Compound	Space group	Theory	Result
HgCaO<sub>2</sub>	R-3m	HSE06 hybrid DFT	assured density-of-states mass of the electrons in HSE06 2.46 mₑ; least vertical distance from the electrons' band to the next, near its edge, in HSE06, up to 5 eV 2.60 eV
Sb<sub>2</sub>OSe<sub>2</sub>	C2/m	HSE06 hybrid DFT	assured density-of-states mass of the electrons in HSE06 1.14 mₑ; least vertical distance from the electrons' band to the next, near its edge, in HSE06, up to 5 eV 0.61 eV; mean electron mass within the layers in HSE06 2.07 mₑ